Sm<sub>2</sub>Co<sub>2</sub>Cl (R-3m) by DFT-r2SCAN → V/N 22 Å³ per atom
Y<sub>6</sub>GaSe<sub>5</sub> (C2/m) by r²SCANh → V/N 24 Å³ per atom